PBEsol run on alpha-cristobalite SiO2 (101) surface carrying 4.9 × 10¹⁴ single silanols/cm², band of the bend of CH bonded to two C and Ru (mixed with the wag of CH2 bonded to two C; the 3rd highest in wavenumber of 8 such; one mode per cell) at the reacting site after the step Ru(chd)(CO)3 → Ru(chd)(CO)2* + CO (chd = 1,3-cyclohexadiene), A_cell = 1.6 nm² (remark: not checked against measurements; the product may have lower forms) finished: infrared band strength per cell for out-of-plane polarisation = 0.4 km/mol